Calculated properties

BaCoTe2O8 in C2/m by HISS → maximum spin magnetic moment on a single atom 2.709 μ_B